Calculated properties

- gaseous InCp3, name: tris(cyclopentadienyl)indium: ωB97X-D3(BJ) Hirshfeld charge on the In atom 0.59 e, least positive Hirshfeld charge on one cyclopentadienyl ligand -0.20 e, most positive Hirshfeld charge on one cyclopentadienyl ligand -0.19 e